Q: What does r²SCAN+rVV10//rev-vdW-DF2 give for loss of one Br atom from adsorbed SiBrI2 to the surface, forming SiI2* and Br*, on Si-terminated MoSi2(112) in the tetragonal phase (remark: the same calculation in rev-vdW-DF2 missed its lab check; the surface itself rearranges)?
A: The forward activation barrier from the adsorbed reactant is 0.56 eV.

Task: estimate the PBE0-D3(BJ)//ωB97X-D3(BJ) result for the gas-phase dissociative electron attachment e⁻ + ZnH(OEt) → ZnH⁻ + OEt (remark: not checked against measurements; a structure keeps a stray imaginary mode).
Answer: minimum energy thermochemically required for the reaction at 0 K 2.71 eV

Q: What does r²SCAN+rVV10 give for one Hf atom on free-standing pristine monolayer 1T-ZrS2 (at the transition state for passing through)?
A: The atom–sheet distance, measured from the sheet's mid-plane is 0.43 Å, the atoms-in-molecules (AIM) charge on Hf is 1.88 e, the shortest hafnium–sulfur distance is 2.44 Å, the shortest hafnium–zirconium distance is 2.78 Å and the distortion energy of the sheet is 5.77 eV.

Task: estimate the r²SCAN result for In-substituted wurtzite AlN (33.3% cation-site substitution) ((0001) epitaxial film, biaxial strain of +3%, alloy modelled by one Al32In16N48 SQS, spatially uniform P reversal passing through hexagonal BN-like layers) (remark: not checked against measurements).
Answer: ferroelectric switching energy barrier 339.2 meV per formula unit, energy of the switched state relative to the initial state, with the dopant sites unchanged -0.1 meV per formula unit and Ps along c (ΔP/2) 112.4 μC/cm²

Task: estimate the HISS result for a Mg(Si)-V(C) pair in 4H-SiC (P63mc, #186) (C on h and Si on k, m = 1 μB at charge -1, m = 0 μB at charge -2, q = -1 in a metastable configuration) (remark: such values missed their lab check).
Answer: relaxation energy in charge state -1, from the equilibrium geometry of charge state -2 0.51 eV, Huang–Rhys factor on the q = -1 potential energy surface, starting from the q = -2 structure 10, effective phonon frequency ħΩ for charge state -1 in the -1/-2 configuration coordinate diagram 45 meV, relaxation energy in charge state -2, from the equilibrium geometry of charge state -1 0.44 eV, Huang–Rhys factor on the q = -2 potential energy surface, starting from the q = -1 structure 8.6 and effective phonon frequency ħΩ for charge state -2 in the -1/-2 configuration coordinate diagram 45 meV

Task: estimate the HSE06 ΔSCF on r²SCAN+rVV10 geometries result for an O atom (bonded to S) of intact adsorbed MeSO3H on dried amorphous SiO2, with strained, exposed Si and 1.4 free OH per nm² (coverage 0.69 per nm²) (remark: not checked against measurements; one small patch, and a learned potential made the glass; the surface is metastable, as it has a lower form; at best metastable, as a reacted form is lower).
Answer: O 1s CLS w.r.t. the S-bound O site of gas-phase MsOH 0.52 eV

Task: estimate the harmonic transition-state theory on optB88-vdW//rev-vdW-DF2 result for the reaction CuCl* + Zn* → ZnCl* + Cu* on Cu(111) (remark: the same calculation in rev-vdW-DF2 missed its lab check on barriers; the saddle is only one stage's, and another may be higher; DFT didn't follow the whole path).
Answer: 300 °C reverse rate constant per site at unit coverages, log10(k/s⁻¹) 11.8

Task: estimate the r²SCAN-D4//ωB97X-D3(BJ) result for the N⁺ + B⁻ ion-pair channel in gas-phase electron–BN collisions (parent molecule: boron mononitride) (remark: not checked against measurements).
Answer: minimum energy thermochemically required for the reaction at 0 K 19.02 eV

Task: estimate the LAK on r²SCAN geometries result for an In atom (bonded to 5 O; 3.58 Å from the defect) at an O vacancy holding one H (charge +1; as H on metal; the missing O was bonded to 1 Ga and 2 Zn; nearest metals Ga at 1.8 Å, Zn at 1.9 Å, Zn at 2.3 Å, Zn at 2.6 Å and Ga at 3.3 Å) in amorphous multicomponent oxide with In, Ga and Zn cations in a mole ratio of 1:3:6 (remark: such values missed their lab check, which had only other elements; a learned potential made the glass).
Answer: ¹¹⁵In quadrupole coupling C_Q (eQV_zz/h) 201 MHz

Q: What does r²SCAN give for Cl on O's site next to a vacancy of O in MgO (Fm-3m) (in the lowest form on its migration path) (remark: a rival form or path lies close; a doubtful electronic state; not checked against measurements)?
A: The algebraically smallest eigenvalue of Pij, the elastic dipole tensor, in the +1 charge state with EF at the valence-band edge (positive if the crystal expands) is 14.2 eV, the middle eigenvalue of the elastic dipole tensor, charge state +1, EF at the valence band maximum (positive for lattice expansion) is 17.4 eV and the largest principal elastic dipole component, q = +1, Fermi level referenced to and set at the VBM (positive sign for lattice dilation) is 17.4 eV.

Q: What does vdW-DF2 give for 3-hexyne adsorbed on Co(0001), with a full layer of H in fcc hollows (molecular adsorption, coverage 1.19 nm⁻²) (remark: not checked against measurements; at best metastable, as a reacted form is lower in r2SCAN+rVV10)?
A: The binding energy to the surface (negative if bound) is 0.34 eV.

Task: estimate the r²SCAN result for an In atom (bonded to 5 O; to 6 O without the defect; 3.54 Å from the defect) at an O vacancy (charge +2; the missing O was bonded to 2 In, 1 Ga and 1 Zn; nearest metals Zn at 2.1 Å, In at 2.5 Å, In at 2.5 Å, Ga at 2.7 Å and In at 3.5 Å) in amorphous multicomponent oxide with In, Ga and Zn cations in a mole ratio of 3:1:1 (remark: not checked against measurements; a learned potential made the glass; includes a lasting rearrangement of the glass; without the cell's charged background, about 0.2 eV higher per unit of positive charge; with the core hole its sign may differ).
Answer: initial-state In 1s core-level binding energy shift relative to the In average in the defect-free film 0.40 eV and In 1s BE shift (initial state only, same atom, defective minus pristine) 0.33 eV